{"formula": "gas-phase reaction GeMe3(NiPr2) → GeMe3 + NiPr2", "xc": "CCSD(T)//PBE0-D3(BJ)", "remark": "not checked against measurements", "bond dissociation energy at 298 K (as an enthalpy) [kJ mol⁻¹]": 311.6}
{"formula": "C", "sg": "Fd-3m", "case": "interstitial Li, charge +1", "xc": "DFT-HSE06", "remark": "from a small supercell, whose images affect the defect strongly", "onsite force constant Φii of the lithium atom along any direction [eV/Å²]": 29.9}
{"formula": "adsorbate-free Ru(0001)", "case": "surface Ru atom (bonded to 9 Ru, and to Ti and Br of the adsorbate; level with the adsorbate-free surface's top heavy atom; one of 4 alike) beside intact adsorbed TiBr4, coverage 0.99 per nm²", "xc": "r2SCAN ΔSCF on r2SCAN+rVV10 geometries", "remark": "its lab check passed, but had no case like this; partly dissociated, with a bond stretched by over 18%", "Ru 3d5/2 binding energy (referenced to the Fermi level, calibrated to one measured line) [eV]": 279.74, "Ru 3d5/2 BE shift from the substrate signal [eV]": -0.25, "initial-state Ru 3d5/2 chemical shift referenced to the substrate signal [eV]": -0.31, "ΔBE_final(Ru 3d5/2) vs. substrate peak [eV]": 0.06}
{"formula": "missing O atom near the interface of amorphous HfO2 with amorphous Al2O3", "case": "0.1 Å into the amorphous Al2O3 from interface 1, total charge 0, reaction: the O vacancy + H2 → 2 H on its cations", "xc": "DFT-r2SCAN", "remark": "one path at one site in one model; more than one step, with one saddle converged; a lower spin state wasn't relaxed; not checked against measurements", "forward reaction barrier [eV]": 0.91, "activation energy of the reverse reaction [eV]": 2.10}